Simulation summary

Task: estimate the HSE06 ΔSCF on r2SCAN geometries result for the aluminum-vacancy pair (Al_Y–V_O) in bixbyite yttrium oxide (charge +2, on the Y site with 6 O at 2.25 to 2.33 Å, atom: Al with 4 O at 1.82 to 1.85 Å, part of the defect) (remark: such values missed their lab check, which had only other elements).
Answer: core-level Al 2p binding-energy shift (relative to Al on Y's site at charge 0) 0.47 eV

Task: estimate the ωB97M-V/C-PCM//B3LYP-D4 result for the Si-O bond-breaking step in wet etching of SiO2 (modeled by the SiF3-OSi(OH)3 cluster) by liquid water (6 further explicit waters, in pure water, associative path) (remark: this method missed its lab check; the vibrations don't confirm a saddle).
Answer: Gibbs energy of the fourth transition state relative to the separated reactants (Si-O breaks, 25 °C) 19.0 kJ/mol

Task: estimate the LC-ωPBE-D3(BJ)/SMD//B3LYP-D4 result for Si-Si scission by OH⁻(aq) (Si model cluster: Si(SiH3)F2-SiH3) (2 further explicit waters, etchant at 1 mol/L, associative path) (remark: this method missed its lab check).
Answer: Gibbs energy barrier at 25 °C (largest rise from the reactants or any minimum reached first) 54.5 kJ/mol and log10 of the Eyring rate per bond in s⁻¹ (25 °C, 1 mol/L of etchant) 3.2

Task: estimate the hybrid DFT (HSE06) result for Cr on Al's site in Al4Sb3As [P-43m] (an ordered alloy) (remark: spin-orbit coupling matters here, and is left out; less sure for a partly filled d or f shell; this method missed its lab check).
Answer: transition level above valence band (0/-1) 0.70 eV and transition level below conduction band (0/-1) 0.72 eV

Task: estimate the rev-vdW-DF2 result for the reaction CH3CH(CH2)CH3* → CH3C(CH2)CH3* + H* on Al/Cu-terminated η2-CuAl(001) (axes b < c < a) (remark: this method missed its lab check; the barrier may be too low, as DFT didn't follow the whole path).
Answer: activation barrier from the adsorbed reactant 0.99 eV

Task: estimate the r2SCAN+rVV10 result for one HF molecule on a suspended 1H-MoS2 monolayer with a nanopore of one ring, three Mo and three S columns missing (dissociated and chemisorbed) (remark: one such state, which may not be the lowest).
Answer: largest displacement of an atom of the sheet 0.30 Å and net spin moment 0.00 μB

Q: What does PBE0-D3(BJ)/SMD//B3LYP-D4 give for the Si-O bond-breaking step in wet etching of SiO2 (modeled by the Si(OH)2F-OSi(OH)3 cluster) by liquid water (1 further explicit water, in pure water, associative path) (remark: this method missed its lab check; in ωB97M-V/SMD it lies below a neighboring minimum, so is no barrier from that side)?
A: The Gibbs energy of the third transition state relative to the separated reactants (Si-O breaks, 25 °C) is 54.2 kJ/mol.

Q: What does r2SCAN+rVV10 give for 2H-MoSe2 (P63/mmc) with a substitutional O_Se density of 3.2×10²⁰ cm⁻³ (1% of the Se sublattice) (bulk layered crystal, periodic array of neutral dopants, at the undoped r2SCAN+rVV10 lattice) (remark: not checked against measurements)?
A: The mean linear lattice strain if the cell were freed is -0.091 %, the lattice strain along c if the cell were freed is 0.099 %, the lattice strain perpendicular to c if the cell were freed is -0.185 %, the linear lattice strain per dopant density is -2.80 Å³ and the calculated change in the band gap from the dopants' lattice strain alone is 0.008 eV.

Q: What does hybrid DFT (HSE06) give for a near-interface O vacancy with incorporated H in the SiO2/Si(001) stack (1.1 Å into the amorphous SiO2 from interface 1) (remark: one site in one model; shallow levels aren't counted)?
A: The stable charge across the gap of Si is 1 e.

Q: What does RPBE give for Cl diffusion along the coincidence interface of Cu(111) with O-terminated α-quartz SiO2(0001) (matched at 4:1 surface cells, rotated by 0°, SiO2 strained by 2.8% and 2.8%) (remark: the same calculation in r2SCAN missed its lab check; an idealized interface)?
A: The segregation energy from its most stable site in bulk Cu (negative if bound) is -2.02 eV.

Q: What does PBE0-D3(BJ)/SMD//B3LYP-D4 with 12 explicit outer waters give for the formation of [Ga(NO3)3(H2O)3] from [Ga(NO3)2(H2O)4]⁺ and NO3⁻ in aqueous solution with loss of H2O (ligand, in any protonation state: nitrate) (remark: the same calculation in ωB97M-V/SMD missed its lab check; the method's mean absolute error on like measurements is 3.3 log units)?
A: The log10 of the binding constant at 25 °C is -5.8.

Task: estimate the HSE06 on r2SCAN geometries result for an O atom (bonded to 3 Ga; 2.86 Å from the defect) at an O vacancy with one H 3.0 Å away (charge -1; as H on metal; the missing O was bonded to 3 Ga; the metals nearest to the vacant site are Ga at 1.5 Å, Ga at 1.8 Å, Ga at 2.3 Å, Ga at 3.2 Å and Ga at 3.5 Å) in Ga2O3 with an amorphous structure (remark: such values missed their lab check; a learned potential made the glass; metals trap two of the electrons).
Answer: quadrupole coupling C_Q of ¹⁷O 5.21 MHz